compound & case & theory & remark & result \\
\hline
amorphous In-Zn oxide (In:Zn = 1:1) & In atom (neighbours O at 2.04, 2.13, 2.16, 2.25 and 2.33 Å; nearest metal Zn at 3.01 Å; 5.35 Å from the defect) at an O vacancy (charge +1; the missing O was bonded to 2 In and 1 Zn; nearest metals In at 2.0 Å, Zn at 2.1 Å, In at 2.3 Å, In at 3.1 Å and Zn at 3.8 Å) & r²SCAN & a learned potential made the glass; it may ionize in a larger cell; this form is never the stable one in HSE06 & s contribution to the local spin moment in the PAW sphere 0.002 electrons; p component of the local spin magnetization in the PAW sphere 0.001 electrons; d-projected spin population within the atomic PAW sphere 0.000 electrons \\
amorphous InGaZnO4 of low density (5.24 g/cm³) & In atom (neighbours O at 2.06, 2.06, 2.08 and 2.12 Å; nearest metal Zn at 3.17 Å; 3.74 Å from the defect) at an O vacancy (charge +1; the missing O was bonded to 1 In, 1 Ga and 1 Zn; nearest metals Ga at 1.5 Å, Zn at 2.0 Å, In at 2.4 Å, Zn at 3.0 Å and In at 3.6 Å) & LAK on r2SCAN geometries & a learned potential made the glass; this form is never the stable one in HSE06 & s contribution to the local spin moment in the PAW sphere 0.003 electrons; p component of the local spin magnetization in the PAW sphere 0.002 electrons; d-projected spin population within the atomic PAW sphere 0.001 electrons \\
amorphous mixed oxide of indium, gallium and zinc in the atomic proportions 1:1:2 & O atom (neighbours Ga at 1.85 Å (which has 3 O), Zn at 2.02 Å (4 O), In at 2.14 Å (5 O); 2.65 Å from the defect) at an O vacancy (charge +1; the missing O was bonded to 2 Ga and 1 Zn; nearest metals Ga at 1.7 Å, Ga at 2.2 Å, Ga at 3.1 Å, Zn at 3.3 Å and Zn at 3.4 Å) & r²SCAN & a learned potential made the glass; this form is never the stable one in HSE06 & s contribution to the local spin moment in the PAW sphere 0.005 electrons; p component of the local spin magnetization in the PAW sphere 0.033 electrons \\
amorphous Ga-Zn oxide (Ga:Zn = 5:1) & H atom (neighbours Ga at 1.65 Å (which has 3 O), Ga at 1.97 Å (4 O); nearest O at 2.53 and 2.53 Å) at an O vacancy holding one H (charge 0; as H on metal; the missing O was bonded to 2 Ga and 1 Zn; nearest metals Ga at 1.8 Å, Zn at 2.0 Å, Ga at 2.2 Å, Ga at 2.6 Å and Ga at 2.8 Å) & LAK on r2SCAN geometries & a learned potential made the glass; this form is never the stable one in HSE06 & s contribution to the local spin moment in the PAW sphere 0.028 electrons \\
amorphous mixed oxide of indium, gallium and zinc in the atomic proportions 1:3:2 & Ga atom (neighbours O at 1.84, 1.84 and 1.89 Å; H at 1.97 Å; nearest metal Ga at 2.85 Å; 1.79 Å from the defect) at an O vacancy holding one H (charge 0; as H on metal; the missing O was bonded to 3 Ga; nearest metals Ga at 1.8 Å, Ga at 1.8 Å, Ga at 2.0 Å, Ga at 3.5 Å and Zn at 3.5 Å) & LAK on r2SCAN geometries & a learned potential made the glass; it may ionize in a larger cell; this form is never the stable one in HSE06 & s contribution to the local spin moment in the PAW sphere 0.031 electrons; p component of the local spin magnetization in the PAW sphere 0.033 electrons; d-projected spin population within the atomic PAW sphere 0.013 electrons \\
amorphous In-Ga-O with In:Ga = 1:2 & In atom (neighbours O at 2.12, 2.14, 2.18, 2.21, 2.26 and 2.57 Å; nearest metal Ga at 3.22 Å; 5.01 Å from the defect) at an O vacancy holding one H (charge 0; as H on metal; the missing O was bonded to 2 In and 1 Ga; nearest metals In at 1.8 Å, Ga at 1.9 Å, In at 2.4 Å, Ga at 3.2 Å and Ga at 3.3 Å) & r²SCAN & a learned potential made the glass; it may ionize in a larger cell; this form is never the stable one in HSE06 & s contribution to the local spin moment in the PAW sphere 0.003 electrons; p component of the local spin magnetization in the PAW sphere 0.000 electrons; d-projected spin population within the atomic PAW sphere 0.000 electrons \\
amorphous mixed oxide of indium, gallium and zinc in the atomic proportions 1:4:1 & O atom (neighbours Ga at 1.83 Å (which has 3 O), Ga at 1.86 Å (4 O), Zn at 1.99 Å (4 O); 2.99 Å from the defect) at an O vacancy (charge +1; the missing O was bonded to 3 Ga; nearest metals Ga at 1.8 Å, Ga at 2.4 Å, Ga at 2.8 Å, Ga at 2.9 Å and Ga at 3.1 Å) & HSE06 on r2SCAN geometries & a learned potential made the glass; this form is never the stable one in HSE06 & s contribution to the local spin moment in the PAW sphere 0.006 electrons; p component of the local spin magnetization in the PAW sphere 0.053 electrons \\
amorphous mixed oxide of indium, gallium and zinc in the atomic proportions 1:3:6 & Zn atom (neighbours O at 1.89, 1.95 and 2.00 Å; H at 1.67 Å; nearest metal Zn at 3.01 Å; 1.67 Å from the defect) at an O vacancy holding one H (charge 0; as H on metal; the missing O was bonded to 1 In, 2 Ga and 1 Zn; nearest metals Ga at 1.7 Å, Ga at 1.9 Å, Zn at 1.9 Å, In at 2.6 Å and Ga at 3.2 Å) & r²SCAN & a learned potential made the glass; this form is never the stable one in HSE06 & s contribution to the local spin moment in the PAW sphere 0.008 electrons; p component of the local spin magnetization in the PAW sphere 0.013 electrons; d-projected spin population within the atomic PAW sphere 0.015 electrons \\
amorphous In-Zn oxide (In:Zn = 2:1) & Zn atom (neighbours O at 1.96, 2.02, 2.02 and 2.20 Å; nearest metal Zn at 2.81 Å; 2.32 Å from the defect) at an O vacancy (charge +1; the missing O was bonded to 2 In and 2 Zn; nearest metals In at 1.8 Å, Zn at 2.3 Å, Zn at 2.6 Å, In at 2.6 Å and Zn at 3.3 Å) & r²SCAN & a learned potential made the glass; it may ionize in a larger cell; this form is never the stable one in HSE06 & s contribution to the local spin moment in the PAW sphere 0.001 electrons; p component of the local spin magnetization in the PAW sphere 0.015 electrons; d-projected spin population within the atomic PAW sphere 0.027 electrons \\
amorphous mixed oxide of indium, gallium and zinc in the atomic proportions 5:1:6 & O atom (neighbours Ga at 1.88 Å (which has 4 O), Zn at 1.95 Å (3 O), Zn at 2.10 Å (5 O), In at 2.14 Å (5 O); 2.62 Å from the defect) at an O vacancy (charge +1; the missing O was bonded to 1 In, 1 Ga and 2 Zn; nearest metals Zn at 1.8 Å, Zn at 1.8 Å, In at 2.6 Å, Ga at 2.9 Å and Zn at 3.5 Å) & HSE06 on r2SCAN geometries & a learned potential made the glass; it may ionize in a larger cell; this form is never the stable one in HSE06 & s contribution to the local spin moment in the PAW sphere 0.007 electrons; p component of the local spin magnetization in the PAW sphere 0.036 electrons \\
amorphous In-Ga oxide (In:Ga = 2:1) & In atom (neighbours O at 2.04, 2.06, 2.14, 2.28 and 2.30 Å; nearest metal Ga at 3.29 Å; 5.08 Å from the defect) at an O vacancy (charge +1; the missing O was bonded to 1 In and 2 Ga; nearest metals Ga at 2.1 Å, Ga at 2.5 Å, In at 2.6 Å, In at 3.3 Å and Ga at 3.3 Å) & HSE06 on r2SCAN geometries & a learned potential made the glass; it may ionize in a larger cell; this form is never the stable one in HSE06 & s contribution to the local spin moment in the PAW sphere 0.009 electrons; p component of the local spin magnetization in the PAW sphere 0.003 electrons; d-projected spin population within the atomic PAW sphere 0.001 electrons \\
amorphous In-Zn oxide (In:Zn = 1:2) & Zn atom (neighbours O at 1.96, 2.01 and 2.06 Å; nearest metal Zn at 2.63 Å; 1.77 Å from the defect) with the most spin in its sphere at an O vacancy (charge +1; the missing O was bonded to 3 Zn; nearest metals Zn at 1.7 Å, Zn at 1.8 Å, Zn at 2.1 Å, Zn at 2.9 Å and Zn at 3.2 Å) & HSE06 on r2SCAN geometries & a learned potential made the glass; it may ionize in a larger cell; this form is never the stable one in HSE06 & s contribution to the local spin moment in the PAW sphere 0.071 electrons; p component of the local spin magnetization in the PAW sphere 0.056 electrons; d-projected spin population within the atomic PAW sphere 0.008 electrons \\
amorphous Ga-Zn-O with Ga:Zn = 1:1 & Ga atom (neighbours O at 1.81, 1.81, 1.86 and 1.92 Å; nearest metal Zn at 2.95 Å; 4.54 Å from the defect) at an O vacancy (charge +1; the missing O was bonded to 2 Ga and 1 Zn; nearest metals Ga at 1.7 Å, Ga at 1.9 Å, Zn at 2.6 Å, Zn at 2.8 Å and Ga at 3.3 Å) & HSE06 on r2SCAN geometries & a learned potential made the glass; it may ionize in a larger cell; this form is never the stable one in HSE06 & s contribution to the local spin moment in the PAW sphere 0.004 electrons; p component of the local spin magnetization in the PAW sphere 0.005 electrons; d-projected spin population within the atomic PAW sphere 0.001 electrons \\
amorphous In-Ga-Zn oxide (In:Ga:Zn = 5:1:3) & In atom (neighbours O at 2.11, 2.19, 2.21, 2.25, 2.34 and 2.42 Å; nearest metal Ga at 3.03 Å; 4.7 Å from the defect) at an O vacancy (charge +1; the missing O was bonded to 2 In, 1 Ga and 1 Zn; nearest metals Ga at 1.8 Å, Zn at 2.0 Å, In at 2.5 Å, In at 3.0 Å and Ga at 3.5 Å) & LAK on r2SCAN geometries & a learned potential made the glass; this form is never the stable one in HSE06 & s contribution to the local spin moment in the PAW sphere 0.001 electrons; p component of the local spin magnetization in the PAW sphere 0.000 electrons; d-projected spin population within the atomic PAW sphere 0.000 electrons \\
amorphous In-Zn oxide (In:Zn = 1:3) & O atom (neighbours Zn at 1.91 Å (which has 4 O), Zn at 1.92 Å (3 O), Zn at 1.98 Å (4 O), Zn at 2.03 Å (4 O); 2.33 Å from the defect) with the most spin in its sphere at an O vacancy holding two H (charge +1; as two H on metals; the missing O was bonded to 1 In and 3 Zn; nearest metals In at 1.9 Å, Zn at 2.1 Å, Zn at 2.2 Å, Zn at 2.4 Å and In at 3.3 Å) & HSE06 on r2SCAN geometries & a learned potential made the glass; the structure isn't a minimum in HSE06; this form is never the stable one in HSE06 & s contribution to the local spin moment in the PAW sphere 0.006 electrons; p component of the local spin magnetization in the PAW sphere 0.239 electrons \\
amorphous In-Ga-Zn oxide (In:Ga:Zn = 1:1:4) & Ga atom (neighbours O at 1.81, 1.83 and 1.85 Å; nearest metal Zn at 2.80 Å; 1.88 Å from the defect) with the most spin in its sphere at an O vacancy (charge +1; the missing O was bonded to 1 Ga and 2 Zn; nearest metals Zn at 1.8 Å, Ga at 1.9 Å, Zn at 2.3 Å, Zn at 3.5 Å and Zn at 3.6 Å) & HSE06 on r2SCAN geometries & a learned potential made the glass; this form is never the stable one in HSE06 & s contribution to the local spin moment in the PAW sphere 0.054 electrons; p component of the local spin magnetization in the PAW sphere 0.088 electrons; d-projected spin population within the atomic PAW sphere 0.013 electrons \\
amorphous Ga-Zn oxide (Ga:Zn = 1:2) & O atom (neighbours Zn at 1.93 Å (which has 3 O), Zn at 1.93 Å (4 O), Zn at 1.99 Å (4 O), Zn at 2.27 Å (4 O); 2.51 Å from the defect) at interstitial H (charge 0; as H on metal; nearest metals Zn at 1.7 Å, Zn at 1.9 Å, Ga at 2.9 Å, Zn at 3.6 Å and Ga at 3.7 Å) & HSE06 on r2SCAN geometries & a learned potential made the glass; the structure isn't a minimum in HSE06; this form is never the stable one in HSE06 & s contribution to the local spin moment in the PAW sphere 0.005 electrons; p component of the local spin magnetization in the PAW sphere 0.128 electrons \\
amorphous In-Ga-O with In:Ga = 1:1 & In atom (neighbours O at 2.12, 2.13, 2.14, 2.15 and 2.31 Å; nearest metal In at 3.43 Å; 4.74 Å from the defect) at an O vacancy (charge +1; the missing O was bonded to 1 In and 2 Ga; nearest metals In at 1.5 Å, Ga at 1.8 Å, Ga at 3.5 Å, Ga at 3.5 Å and In at 3.5 Å) & HSE06 on r2SCAN geometries & a learned potential made the glass; this form is never the stable one in HSE06 & s contribution to the local spin moment in the PAW sphere 0.002 electrons; p component of the local spin magnetization in the PAW sphere 0.001 electrons; d-projected spin population within the atomic PAW sphere 0.001 electrons \\
amorphous mixed oxide of indium, gallium and zinc in the atomic proportions 3:1:1 & O atom (neighbours Ga at 1.96 Å (which has 3 O), In at 2.15 Å (4 O), In at 2.23 Å (5 O), In at 2.35 Å (6 O); 2.56 Å from the defect) at an O vacancy holding one H (charge 0; as H on metal; the missing O was bonded to 3 In and 1 Ga; nearest metals Ga at 1.6 Å, In at 2.3 Å, In at 2.5 Å, In at 3.6 Å and Ga at 3.8 Å) & HSE06 on r2SCAN geometries & a learned potential made the glass; it may ionize in a larger cell; this form is never the stable one in HSE06 & s contribution to the local spin moment in the PAW sphere 0.014 electrons; p component of the local spin magnetization in the PAW sphere 0.057 electrons \\
amorphous Ga-Zn-O with Ga:Zn = 2:1 & Ga atom (neighbours O at 1.83, 1.83, 1.87 and 1.87 Å; nearest metal Ga at 2.94 Å; 2.49 Å from the defect) at an O vacancy holding two H (charge +1; as two H on metals; the missing O was bonded to 2 Ga and 2 Zn; nearest metals Ga at 2.2 Å, Zn at 2.4 Å, Ga at 2.4 Å, Zn at 2.6 Å and Ga at 3.6 Å) & LAK on r2SCAN geometries & a learned potential made the glass; this form is never the stable one in HSE06 & s contribution to the local spin moment in the PAW sphere -0.002 electrons; p component of the local spin magnetization in the PAW sphere -0.004 electrons; d-projected spin population within the atomic PAW sphere -0.001 electrons \\
amorphous form of Ga$_2$O$_3$ & O atom (neighbours Ga at 1.88 Å (which has 5 O), Ga at 1.91 Å (4 O), Ga at 1.94 Å (5 O); 2.38 Å from the defect) at interstitial H (charge 0; as unbonded H; nearest metals Ga at 2.6 Å, Ga at 2.9 Å, Ga at 2.9 Å, Ga at 2.9 Å and Ga at 3.0 Å) & LAK on r2SCAN geometries & a learned potential made the glass; the structure isn't a minimum in HSE06; this form is never the stable one in HSE06 & s contribution to the local spin moment in the PAW sphere 0.003 electrons; p component of the local spin magnetization in the PAW sphere 0.054 electrons \\
amorphous Ga-Zn oxide (Ga:Zn = 1:5) & Zn atom (neighbours O at 1.91, 1.95 and 2.06 Å; nearest metal Zn at 2.55 Å; 2.67 Å from the defect) with the most spin in its sphere at an O vacancy holding one H (charge 0; as H on metal; the missing O was bonded to 1 Ga and 2 Zn; nearest metals Ga at 1.6 Å, Zn at 2.1 Å, Zn at 2.9 Å, Zn at 3.1 Å and Zn at 3.5 Å) & r²SCAN & a learned potential made the glass; this form is never the stable one in HSE06 & s contribution to the local spin moment in the PAW sphere 0.073 electrons; p component of the local spin magnetization in the PAW sphere 0.071 electrons; d-projected spin population within the atomic PAW sphere 0.000 electrons \\
amorphous In-Ga-Zn oxide (In:Ga:Zn = 2:3:1) & In atom (neighbours O at 2.08, 2.20, 2.25, 2.32, 2.33 and 2.34 Å; nearest metal Ga at 3.04 Å; 4.57 Å from the defect) at an O vacancy (charge +1; the missing O was bonded to 2 In and 2 Ga; nearest metals Ga at 1.9 Å, In at 2.3 Å, Ga at 2.5 Å, In at 2.8 Å and In at 3.6 Å) & LAK on r2SCAN geometries & a learned potential made the glass; it may ionize in a larger cell; this form is never the stable one in HSE06 & s contribution to the local spin moment in the PAW sphere 0.002 electrons; p component of the local spin magnetization in the PAW sphere 0.001 electrons; d-projected spin population within the atomic PAW sphere 0.000 electrons \\
amorphous mixed oxide of indium, gallium and zinc in the atomic proportions 3:1:2 & Ga atom (neighbours O at 1.83, 1.83 and 1.86 Å; nearest metal In at 2.78 Å; 1.79 Å from the defect) with the most spin in its sphere at an O vacancy (charge +1; the missing O was bonded to 1 In, 1 Ga and 2 Zn; nearest metals Ga at 1.8 Å, In at 2.0 Å, Zn at 2.6 Å, Zn at 2.8 Å and Zn at 2.9 Å) & LAK on r2SCAN geometries & a learned potential made the glass; the structure isn't a minimum in HSE06; this form is never the stable one in HSE06 & s contribution to the local spin moment in the PAW sphere 0.073 electrons; p component of the local spin magnetization in the PAW sphere 0.098 electrons; d-projected spin population within the atomic PAW sphere 0.012 electrons \\
amorphous In-Ga-Zn oxide (In:Ga:Zn = 1:2:1) & In atom (neighbours O at 2.18, 2.19, 2.19, 2.22, 2.23 and 2.23 Å; nearest metal Ga at 3.12 Å; 3.92 Å from the defect) at an O vacancy holding one H (charge 0; as H on metal; the missing O was bonded to 1 In and 2 Ga; nearest metals In at 1.5 Å, Ga at 1.8 Å, Zn at 2.3 Å, Ga at 2.8 Å and Zn at 3.7 Å) & LAK on r2SCAN geometries & a learned potential made the glass; this form is never the stable one in HSE06 & s contribution to the local spin moment in the PAW sphere -0.001 electrons; p component of the local spin magnetization in the PAW sphere -0.001 electrons; d-projected spin population within the atomic PAW sphere 0.000 electrons \\
amorphous mixed oxide of indium, gallium and zinc in the atomic proportions 4:1:1 & O atom (neighbours In at 2.10 Å (which has 4 O), In at 2.12 Å (4 O), In at 2.27 Å (6 O), In at 2.36 Å (6 O); 2.73 Å from the defect) at an O vacancy (charge +1; the missing O was bonded to 4 In; nearest metals In at 1.8 Å, In at 2.1 Å, In at 2.2 Å, In at 2.6 Å and In at 3.6 Å) & r²SCAN & a learned potential made the glass; this form is never the stable one in HSE06 & s contribution to the local spin moment in the PAW sphere 0.007 electrons; p component of the local spin magnetization in the PAW sphere 0.064 electrons \\
amorphous In-Ga-O with In:Ga = 1:5 & Ga atom (neighbours O at 1.82, 1.83, 1.84 and 1.88 Å; nearest metal Ga at 3.03 Å; 3.05 Å from the defect) at interstitial H (charge 0; as H on metal; nearest metals Ga at 2.1 Å, Ga at 2.1 Å, Ga at 2.6 Å, Ga at 3.0 Å and Ga at 3.1 Å) & r²SCAN & a learned potential made the glass; this form is never the stable one in HSE06 & s contribution to the local spin moment in the PAW sphere -0.001 electrons; p component of the local spin magnetization in the PAW sphere -0.001 electrons; d-projected spin population within the atomic PAW sphere 0.001 electrons \\